Calculated properties

- monoclinic Sr2CoMnSi2O10 [P2_1]: r2SCAN average volume per atom 11.6 Å³ per atom
- monoclinic B3CN3 [Cc]: r2SCAN average volume per atom 9.3 Å³ per atom
- Ti2ReNi2Ga [Cmcm]: r2SCAN average volume per atom 13.9 Å³ per atom
- orthorhombic Hf15Ti7RuWO48 [Cmm2]: r2SCAN average volume per atom 11.8 Å³ per atom
- tetragonal MgCdSn2As4 (magnesium cadmium tin arsenide) [I-4]: r2SCAN average volume per atom 28.0 Å³ per atom
- hexagonal KNi4Sc16Ge4Te16 [P-6m2]: r2SCAN+rVV10 average volume per atom 26.4 Å³ per atom
- orthorhombic TiMoN2 (titanium molybdenum nitride) [Pnma]: PBEsol average volume per atom 9.5 Å³ per atom
- hexagonal Ti2SiB2 [P-6m2]: r2SCAN average volume per atom 11.3 Å³ per atom
- Ba7Bi3 [I4/mmm]: r2SCAN+rVV10 average volume per atom 43.9 Å³ per atom
- orthorhombic W-Co-Be compound WCoBe [Imma]: r2SCAN average volume per atom 11.2 Å³ per atom
- monoclinic MgHgGa3As3Se2 [Cm]: r2SCAN+rVV10 average volume per atom 24.3 Å³ per atom
- TaPd8Cu6 [P-31m]: r2SCAN average volume per atom 13.8 Å³ per atom
- triclinic Sr6Zr2SnO10S2 [P-1]: r2SCAN average volume per atom 16.7 Å³ per atom
- orthorhombic Al2TiO5 (aluminum titanium oxide) [Pnma]: r2SCAN average volume per atom 11.2 Å³ per atom
- monoclinic KNa2BiO4 (potassium sodium bismuth oxide) [P2/c]: r2SCAN+rVV10 average volume per atom 14.8 Å³ per atom
- cubic MoNi20Zn2B6 (molybdenum nickel zinc boride) [F-43m]: r2SCAN average volume per atom 9.7 Å³ per atom
- TaNbC2 [P63/mmc]: r2SCAN average volume per atom 11.1 Å³ per atom
- rhombohedral Sc2Al2C3 (scandium aluminum carbide) [R-3m]: r2SCAN average volume per atom 12.1 Å³ per atom
- triclinic Zr15GeO32 [P1]: r2SCAN average volume per atom 11.7 Å³ per atom
- rhombohedral RbTi3N4 (rubidium titanium nitride) [R-3m]: r2SCAN average volume per atom 11.6 Å³ per atom
- hexagonal Ba5V3O12F [P6_3/m]: r2SCAN average volume per atom 17.7 Å³ per atom
- rhombohedral BaPbHf2O6 (barium lead hafnium oxide) [R3]: r2SCAN average volume per atom 14.4 Å³ per atom
- monoclinic Cu2HgGeTeS3 [Cm]: HSE06 average volume per atom 22.2 Å³ per atom
- monoclinic HgIF [P2_1/m]: HSE06+D3 average volume per atom 25.5 Å³ per atom